* Cr5SiB2(0 0 1) (I4/mcm, tetragonal): r²SCAN work function 4.7 eV
* La2Zr2O5Se2 (I4/mmm): r2SCAN with independent particles and HSE06's gap, at 589 nm birefringence at 589 nm, if that lies below the direct gap 0.032, refractive index at 589 nm, if that lies below the direct gap 2.39
* YTiP (I4/mmm, tetragonal): r²SCAN (remark: the magnetic order is undecided) largest atomic moment 0.47 μB, magnetisation 0.04 T, size of the spin polarisation at Fermi level 0.00 %, lead of parallel spins over the best other order 2 meV per magnetic atom
* Ga4TeSe3 (Cm): r2SCAN+rVV10 bulk modulus 30 GPa
* Bi3InSe6 (R3m), (10-17) surface: r2SCAN+rVV10 surface energy 0.5 J/m²
* zinc-blende magnesium selenide (F-43m, cubic), temperature: 300, mass of: Mg, mass: 65.4: Boltzmann equation in r2SCAN, with Mg's mass set to 65.4 mean lattice thermal conductivity at 300 K by the Boltzmann equation in r2SCAN, with one element's mass changed 17.91 W/(m K), lattice thermal conductivity in its best direction at 300 K by the Boltzmann equation in r2SCAN, with one element's mass changed 17.91 W/(m K), lattice thermal conductivity in its worst direction at 300 K by the Boltzmann equation in r2SCAN, with one element's mass changed 17.91 W/(m K), ratio of the best direction's lattice thermal conductivity to the worst's at 300 K by the Boltzmann equation in r2SCAN, with one element's mass changed 1.00, mean lattice thermal conductivity with one isotope of each element at 300 K by the Boltzmann equation in r2SCAN, with one element's mass changed 19.10 W/(m K), mean width of the phonons, as a share of their frequency, at 300 K by the Boltzmann equation in r2SCAN, with one element's mass changed 0.80 %
* TbB2C2(0 0 1) (P4/mbm, tetragonal): r²SCAN surface energy 1.8 J/m²
* Hf2ZrN4 (Pnma, orthorhombic): r²SCAN density 9.78 g/cm³, energy above competing phases -4 meV/atom, cohesive energy 7.23 eV/atom
* La4GeTe3 (Cmmm, orthorhombic): GGA-PBEsol density 6.55 g/cm³, energy above competing phases 4 meV/atom, states at Fermi level 0.43 per eV per atom
* copper vanadium selenide (Cu3VSe4) (P-43m, cubic): r2SCAN+rVV10 net moment 0.0 μB per atom
* Ba2MnTiO6 (Fm-3m, cubic): r2SCAN+U shear modulus 119 GPa, Young's modulus 291 GPa
* V5C2 (C2/c, monoclinic): linear response in r2SCAN electron-phonon coupling λ 0.30
* Sr4GaSi3 (Pmm2, orthorhombic): r2SCAN+rVV10, from the Fermi surface mean plasma frequency 2.20 eV
* LuInO3 (P63cm): G0W0@r2SCAN (with r2SCAN's spin-orbit coupling added) theoretical least direct gap by G0W0 with spin-orbit coupling 3.86 eV, theoretical excess of the least direct gap over the band gap by G0W0 with spin-orbit coupling 0.18 eV
* Zn3In2S6 (R3, rhombohedral): MPB, on r2SCAN+rVV10 with the gap of HSE06 shortest wavelength at which a waveguide's dispersion is anomalous 735 nm
* Sc2IrGa8 (P4/mmm, tetragonal): r2SCAN+rVV10 bulk modulus 100 GPa